First-principles data

monoclinic AuAgIn<sub>2</sub>Sn<sub>6</sub> (C2, no. 5) / revPBE / electronic density of states near the Fermi level (within about 0.2 eV) 0.401 states/eV per atom
LuYSc2O6 (R32) / PBE / computed smallest direct gap 3.534 eV
tetragonal CaCdO<sub>2</sub> (P4/mmm, no. 123) / PBE / a 3.398 Å / c-axis lattice parameter 4.794 Å / density 5.534 g cm⁻³ / mean nearest-neighbor separation 2.397 Å / distance from oxygen to the closest atom in its first coordination shell 2.397 Å / longest O bond length in the first coordination shell 2.403 Å
rhombohedral B<sub>2</sub>NP (R3m, no. 160) / PET-MAD-S 1.6 (machine-learned potential) (remark: without LO-TO splitting) / maximum zone-center phonon frequency (no LO-TO splitting) 1010 cm^-1